{"formula": "amorphous Si3N4 bearing 4.3 fluorine atoms and 4.3 NH groups per square nanometer", "case": "reaction F* + BuSH → SBu* + HF (BuSH = butanethiol), lateral cell area 1.16 nm², under 10 Pa of gas", "xc": "transition-state theory on optB88-vdW//r2SCAN+rVV10", "remark": "not checked against measurements; its edge-sharing tetrahedra may be unusually reactive; one patch of a glass that a learned potential made; the slab has a lower form", "−kB d ln k_des/d(1/T) of the gaseous product at 250 °C [eV]": 0.37, "log10 k_des (k_des in s⁻¹) for the gaseous product at 250 °C": 11.4}
{"formula": "amorphous Ta2O5 with 4.7 OH per nm²", "case": "reaction Mo(cht)(CO)3 → Mo(cht)(CO)2* + CO (Mo(cht)(CO)3 = tricarbonyl(cycloheptatriene)molybdenum), 1.27 nm² cell, gas at 10 Pa", "xc": "transition-state theory on optB88-vdW//r2SCAN+rVV10", "remark": "not checked against measurements; one patch of a glass that a learned potential made; other bonds change too; the slab has a lower form", "−kB d ln k_des/d(1/T) of the gaseous product at 250 °C [eV]": 0.43, "log10 k_des (k_des in s⁻¹) for the gaseous product at 250 °C": 11.2}
{"formula": "bare Mo(110)", "case": "reaction C4H7O* + H2 → butanal + H* at a full inhibitor layer of butanal (bound by butanal → C4H7O* + ½ H2; 5.9 per nm²), 1.54 nm² cell, gas at 10 Pa", "xc": "transition-state theory on rev-vdW-DF2//r2SCAN+rVV10", "remark": "r2SCAN+rVV10 missed its lab check on layers' densities and losses; the reference surface relaxed to a lower form", "−kB d ln k_des/d(1/T) of the gaseous product at 250 °C [eV]": 1.50, "log10 k_des (k_des in s⁻¹) for the gaseous product at 250 °C": 4.8}
{"formula": "amorphous Al2O3 with 7.2×10¹⁴ OH/cm²", "case": "reaction O-H* + MoO2Cl2 → O-MoO2Cl* + HCl at a full inhibitor layer of acetic acid (bound by AcOH + OH* → C2H3O2* + H2O; 5.4 per nm²), lateral cell area 1.11 nm², under 10 Pa of gas", "xc": "transition-state theory on rev-vdW-DF2//r2SCAN+rVV10", "remark": "not checked against measurements; one patch of a glass that a learned potential made; the reference layer relaxed to a lower form; the slab has a lower form; with estimated vibrations", "−kB d ln k_des/d(1/T) of the gaseous product at 400 °C [eV]": 0.37}
{"formula": "SiOCH, modeled as methylated amorphous SiO2 with 2.8 Si-CH3 and 1.4 OH per nm²", "case": "reaction O-H* + SiHCl3 → O-SiHCl2* + HCl, lateral cell area 1.45 nm², under 10 Pa of gas", "xc": "transition-state theory on rev-vdW-DF2//r2SCAN+rVV10", "remark": "not checked against measurements; one patch of a glass that a learned potential made; the slab may have a lower form", "−kB d ln k_des/d(1/T) of the gaseous product at 250 °C [eV]": 0.12, "log10 k_des (k_des in s⁻¹) for the gaseous product at 250 °C": 12.8}
{"formula": "amorphous TiO2 with 4.1×10¹⁴ OH/cm²", "case": "reaction [C2H5O]* + Ru(tmm)(CO)3 → [C2H5O]Ru(tmm)(CO)2* + CO (Ru(tmm)(CO)3 = tricarbonyl(trimethylenemethane)ruthenium) at a full inhibitor layer of ethanol (bound by EtOH + OH* → C2H5O* + H2O; 4.1 per nm²), less one molecule per cell,, lateral cell area 1.46 nm², under 10 Pa of gas", "xc": "transition-state theory on HSE06-D3(BJ)//r2SCAN+rVV10", "remark": "not checked against measurements; one patch of a glass that a learned potential made; with estimated vibrations", "−kB d ln k_des/d(1/T) of the gaseous product at 250 °C [eV]": 0.20, "log10 k_des (k_des in s⁻¹) for the gaseous product at 250 °C": 12.4}
{"formula": "native-oxide model for ruthenium consisting of a disordered RuO2 layer on Ru(0001) with 3.8 OH per square nanometre", "case": "reaction O-H* + Hf(NMe2)4 → O-Hf(NMe2)3* + HNMe2 (Hf(NMe2)4 = tetrakis(dimethylamido)hafnium), lateral cell area 1.57 nm², under 10 Pa of gas", "xc": "transition-state theory on r2SCAN+rVV10", "remark": "not checked against measurements; one patch of a glass that a learned potential made", "−kB d ln k_des/d(1/T) of the gaseous product at 250 °C [eV]": 0.75, "log10 of the product desorption prefactor in s⁻¹ (250 °C)": 18.7, "log10 k_des (k_des in s⁻¹) for the gaseous product at 250 °C": 11.4}
{"formula": "amorphous HfO2 with 6.7×10¹⁴ OH/cm²", "case": "reaction O-H* + Hf(MeCp)2Me(OMe) → O-Hf(MeCp)2(OMe)* + CH4 (Hf(MeCp)2Me(OMe) = methoxo(methyl)bis(methylcyclopentadienyl)hafnium), lateral cell area 1.19 nm², under 10 Pa of gas", "xc": "transition-state theory on ωB97M-V//r2SCAN+rVV10", "remark": "not checked against measurements; one patch of a glass that a learned potential made; with estimated vibrations", "−kB d ln k_des/d(1/T) of the gaseous product at 250 °C [eV]": 0.33, "log10 k_des (k_des in s⁻¹) for the gaseous product at 250 °C": 12.6}
{"formula": "hydroxylated m-ZrO2(-111) with 4.5 bridging OH/nm²", "case": "reaction OH* + EtOH → OEt* + H2O (EtOH = ethanol), lateral cell area 1.33 nm², under 10 Pa of gas", "xc": "transition-state theory on ωB97M-V//r2SCAN+rVV10", "remark": "not checked against measurements; an upper limit", "−kB d ln k_des/d(1/T) of the gaseous product at 250 °C [eV]": 1.21, "log10 k_des (k_des in s⁻¹) for the gaseous product at 250 °C": 5.3}
{"formula": "a-MoO3 surface (4.1 OH nm⁻²) representing the native oxide of molybdenum", "case": "reaction O-H* + Hf(OiPr)4 → O-Hf(OiPr)3* + iPrOH (Hf(OiPr)4 = tetraisopropoxohafnium), lateral cell area 1.46 nm², under 10 Pa of gas", "xc": "transition-state theory on optB88-vdW//r2SCAN+rVV10", "remark": "not checked against measurements; an upper limit; one patch of a glass that a learned potential made; with estimated vibrations", "−kB d ln k_des/d(1/T) of the gaseous product at 250 °C [eV]": 0.74, "log10 k_des (k_des in s⁻¹) for the gaseous product at 250 °C": 8.7}
{"formula": "Cu(111) (clean surface)", "case": "reaction [CH3O3S]* + Ru(tmm)(CO)3 → [CH3O3S]Ru(tmm)(CO)2* + CO (Ru(tmm)(CO)3 = tricarbonyl(trimethylenemethane)ruthenium) at a full inhibitor layer of methanesulfonic acid (bound by MeSO3H → CH3SO3* + ½ H2; 5.4 per nm²), lateral cell area 1.48 nm², under 10 Pa of gas", "xc": "transition-state theory on optB88-vdW//r2SCAN+rVV10", "remark": "not checked against measurements; the reference layer relaxed to a lower form; with estimated vibrations", "−kB d ln k_des/d(1/T) of the gaseous product at 250 °C [eV]": 0.29, "log10 k_des (k_des in s⁻¹) for the gaseous product at 250 °C": 11.2}
{"formula": "Co(0001) (clean surface)", "case": "reaction C6H6N* + H2O → aniline + OH* at a full inhibitor layer of aniline (bound by aniline → C6H6N* + ½ H2; 2.0 per nm²), lateral cell area 1.47 nm², under 10 Pa of gas", "xc": "transition-state theory on optB88-vdW//r2SCAN+rVV10", "remark": "r2SCAN+rVV10 missed its lab check on layers' densities and losses; the reference surface isn't in its lowest form; with estimated vibrations", "−kB d ln k_des/d(1/T) of the gaseous product at 250 °C [eV]": 1.22, "log10 k_des (k_des in s⁻¹) for the gaseous product at 250 °C": 7.2}
{"formula": "a-Si2N2O with NH2, OH and NH surface densities of 1.7, 3.4 and 3.4 nm⁻²", "case": "reaction Ru(tmm)(CO)3 → Ru(tmm)(CO)2* + CO (Ru(tmm)(CO)3 = tricarbonyl(trimethylenemethane)ruthenium) at a full inhibitor layer of (dimethylamino)trimethylsilane (bound by SiMe3(NMe2) + H* → SiC3H9* + C2H7N; 2.5 per nm²), lateral cell area 1.18 nm², under 10 Pa of gas", "xc": "transition-state theory on HSE06-D3(BJ)//r2SCAN+rVV10", "remark": "not checked against measurements; a spectator ligand has slipped on or left its metal; its edge-sharing tetrahedra may be unusually reactive; one patch of a glass that a learned potential made; the slab has a lower form; with estimated vibrations", "−kB d ln k_des/d(1/T) of the gaseous product at 250 °C [eV]": 0.11, "log10 k_des (k_des in s⁻¹) for the gaseous product at 250 °C": 12.3}